DFT results

non-crystalline In–Ga–Zn oxide with [In]:[Ga]:[Zn] = 4:2:3, O atom (bonded to 4 In; 2.56 Å from the defect) at interstitial H (charge -1; as a hydroxyl; nearest metals Zn at 2.5 Å, In at 2.7 Å, In at 2.7 Å, In at 2.9 Å and Ga at 3.1 Å) by DFT-r2SCAN (remark: not checked against measurements; a learned potential made the glass; it may ionize in a larger cell; metals trap two of the electrons, and in HSE06 such forms are almost never as stable as charge +1; without the cell's charged background, about 0.2 eV higher per unit of positive charge; with the core hole its sign may differ) → initial-state ΔBE(O 1s) vs. the O mean in the defect-free film -0.26 eV, initial-state O 1s core-level binding energy shift relative to the same atom in the defect-free structure -0.26 eV
the aqueous cleavage of the Si-Cl bond of Si(SiH3)3-Cl (a cluster model of silicon after a halogen's etch) by F⁻, no further explicit waters, etchant at 1 mol/L, direct path with no adduct by ωB97M-V/SMD//B3LYP-D4 (remark: this method missed its lab check; with so few waters the separated reactants lie too high, so the etchant seems too reactive) → Gibbs free energy of the reactant complex relative to the separated reactants at 25 °C 16.4 kJ mol⁻¹, ΔG(separated reactants → product complex) at 25 °C -107.4 kJ mol⁻¹
isolated neutral F–Lu atom pair, lowest-lying state found, measured from the free-atom dissociation limit by scalar-relativistic LDA (remark: not checked against measurements) → interaction energy at a separation of 1.1 Å 28.51 eV, interaction energy at a separation of 1.2 Å 14.17 eV, interaction energy at a separation of 1.3 Å 4.922 eV, interaction energy at a separation of 1.4 Å -0.979 eV, interaction energy at a separation of 1.5 Å -4.626 eV, interaction energy at a separation of 1.6 Å -6.759 eV
SnO2 (P42/mnm) with Zr on 4.17% of the Sn sites (1.1×10²¹ cm⁻³), periodic array of neutral dopants, at the undoped r2SCAN lattice by DFT-r2SCAN (remark: not checked against measurements) → average linear lattice strain if the cell were allowed to relax 0.099 %, fractional change in the c lattice constant if the supercell were relaxed 0.088 %, in-plane lattice strain (⊥ c) on relaxing the cell 0.105 %, Δa/a per unit doping concentration 0.87 Å^3, theoretical lattice-strain contribution to the doping-induced band gap change -0.034 eV
a-HfO2 on a-InGaZn4O7, model's 3 O atoms bonded to two Zn, one Hf and one In in the amorphous InGaZn4O7 in a stack by PBEsol on HSE06 geometries (remark: atoms' shifts narrowly missed their lab check; one small model of the interface) → mean initial-state O 1s BE shift vs. the mean line inside the a-InGaZn4O7 -0.58 eV, min. initial-state O 1s CLS (vs. a-InGaZn4O7 interior average) -0.94 eV, highest initial-state O 1s binding energy shift with respect to the average inside the a-InGaZn4O7 0.06 eV
gas-phase dissociative electron attachment e⁻ + SiHMe(OEt) → SiH(OEt)⁻ + CH3 by CCSD(T)//ωB97X-D3(BJ) (remark: not checked against measurements) → 0 K thermochemical threshold energy 1.85 eV
bare Ir(111), O atom (in CO; bonded to C; one of 2 alike) of reacted Cr(CO)6 (split into C4CrO4 (on Ir) and 2 × CO (on Ir)), coverage 0.98 per nm² by PBEsol ΔSCF on r²SCAN+rVV10 geometries (remark: not checked against measurements; other products may be lower) → O 1s XPS chemical shift referenced to O bonded to C in the free Cr(CO)6 molecule after addition of the adsorbate-free surface's work function -2.15 eV
trimethylsilylated α-cristobalite SiO2(101) (2.4 OSiMe3/nm², 2.4 OH/nm²), C atom (bonded to H, O and 2 C) of intact adsorbed AlMe2(OiPr), adsorbed at an areal density of 0.61/nm² by PBEsol ΔSCF on r²SCAN+rVV10 geometries (remark: not checked against measurements; one of several forms of this termination) → carbon 1s core-electron binding energy shift (ΔCEBE) relative to C bonded to H, O and 2 C in gaseous (CH3)2AlOCH(CH3)2 -1.56 eV